Simulation summary

Calculations on a lone Ta ad-atom on Ru(0001) with r²SCAN+rVV10 yield a d<sub>TS</sub>(ad–Ru), shortest, lowest-barrier hop of 2.31 angstrom, a height above the topmost atom of the clean surface at the saddle point of the lowest-barrier hop of 1.79 angstrom, a q<sub>Bader</sub>(TS), lowest-barrier hop of 0.85 e and a magnitude of the adatom's Hirshfeld spin moment at the transition state of the lowest-barrier hop of 0.00 μ_B.